{"compound": "H-doped MgZnO2 (Pmc2₁), 3.12% H_O, 1.3×10²¹ cm⁻³", "system": "ordered alloy, periodic array of neutral dopants, site beside 2 Mg and 2 Zn, at the undoped r2SCAN lattice, site symmetry m, no spin-orbit coupling", "method": "LAK on r²SCAN geometries", "remark": "the same calculation in HSE06 missed its lab check; another form is close in energy, and other methods may prefer it; the Fermi level is uncertain", "EF relative to the VB edge [eV]": 3.857, "increase in the optical absorption threshold energy [eV]": 1.014}
{"compound": "BAs (F-43m) with S on 1.56% of the As sites (5.7×10²⁰ cm⁻³)", "system": "periodic array of neutral dopants, at the undoped r2SCAN lattice, no spin-orbit coupling", "method": "DFT (r2SCAN)", "remark": "the same calculation in HSE06 missed its lab check", "EF relative to the VB edge [eV]": 1.516, "electron Drude effective mass [m0]": 0.349, "ωp (unscreened) [eV]": 1.50}